{"compound": "SrCu2Al", "space_group": "R-3m", "method": "HSE06", "formation energy [eV/atom]": -0.24}
{"compound": "AgSbTe", "space_group": "C2/m", "method": "r2SCAN", "computed band gap [eV]": 0.00}
{"compound": "Ni6SnPb", "space_group": "Cmmm", "method": "HSE06", "volume [Å³/atom]": 12.9}
{"compound": "BNiRh2Y", "space_group": "P4/mmm", "method": "MACE-MPA-0 (machine-learned potential)", "shear modulus (Hill average) [GPa]": 59.61, "Young's modulus (Hill average) [GPa]": 159.0, "elastic constant C11 [GPa]": 283.5, "elastic constant C12 [GPa]": 106.5, "elastic constant C13 [GPa]": 97.69, "elastic constant C33 [GPa]": 266.0}
{"compound": "Al3GaInN5", "space_group": "R3m", "system": "under biaxial strain of +3% in the (0001) plane", "method": "PET-OMAD-S (machine-learned potential)", "energy relative to the unstrained cell [meV/atom]": 23.85, "mean in-plane stress, positive in tension [GPa]": 10.47}
{"compound": "CrPt5", "space_group": "P4/mmm", "method": "PBEsol", "magnetic moment [μB/atom]": 0.07}
{"compound": "Al3Ga2PtSc3", "space_group": "P-62m", "method": "PET-OMat-S (machine-learned potential)", "bulk modulus [GPa]": 97}
{"compound": "Ru3Ta2Y", "space_group": "P4/mmm", "method": "PBEsol", "volume [Å³/atom]": 16.8}
{"compound": "MgSe", "space_group": "P42/mnm", "system": "under biaxial strain of +0.8% in the (100) plane", "method": "PBEsol", "energy relative to the unstrained cell [meV/atom]": 0.192, "mean in-plane stress, positive in tension [GPa]": 0.176}
{"compound": "IrNb6Pd", "space_group": "I4/mmm", "method": "PET-OMat-S (machine-learned potential)", "shear modulus (Hill average) [GPa]": 48.15, "Young's modulus (Hill average) [GPa]": 133.2, "elastic constant C11 [GPa]": 271.8, "elastic constant C12 [GPa]": 158.8, "elastic constant C13 [GPa]": 148.4, "elastic constant C33 [GPa]": 257.9}
{"compound": "In4Sn", "space_group": "C2/m", "method": "HSE12", "volume [Å³/atom]": 26.7}
{"compound": "As3Ga5PSb", "space_group": "R3m", "system": "+1.5% [11-20] uniaxial strain", "method": "r2SCAN", "remark": "without LO-TO splitting", "highest zone-center phonon [cm-1]": 356}